| formula | symmetry | theory | remark | result |
|---|---|---|---|---|
| orthorhombic Rb2SrBeI6 (rubidium strontium beryllium iodide) | Pnma, orthorhombic | r2SCAN meta-GGA | - | E_form -1.46 eV atom⁻¹ |
| rhombohedral NaLi(NO3)2 | R-3, rhombohedral | r2SCAN meta-GGA | without LO-TO splitting | highest Γ-point phonon frequency 1404 cm^-1 |
| AgTl3Bi | Amm2 | r2SCAN with spin-orbit coupling | - | average band spin splitting at the Fermi energy calculated with r2SCAN 186 meV |
| orthorhombic TiPtSi (titanium platinum silicide) | Pnma, orthorhombic | r2SCAN meta-GGA | - | root mean square Fermi velocity 2.28 10⁵ m/s |
| monoclinic sodium carbonate | C2/c, monoclinic | r2SCAN meta-GGA | - | net spin moment 0.00 μB/atom |
| Li2SiCl6 | Fm-3m | r2SCAN meta-GGA | - | net spin moment 0.00 μB/atom |
| Ba2Mo3As3 | P-6m2 | r2SCAN+rVV10 | - | V/N 23.9 A^3/atom |
| orthorhombic RbI2Br | Pnma, orthorhombic | r2SCAN+rVV10 | - | low-frequency dielectric constant 8.3 |
| TiRuB | P-62m | r2SCAN meta-GGA | - | majority-minus-minority spin polarisation of the current 0.0 % |
| K2SeS2 | Cmc21 | r2SCAN+rVV10 | - | calculated band gap E_g 1.30 eV |
| Na2PtF6 | P321 | r2SCAN meta-GGA | without LO-TO splitting | highest Γ-point phonon frequency 603 cm^-1 |
| LiAlTe2 | I-42d | HSE06 hybrid DFT | - | calculated band gap E_g 3.13 eV |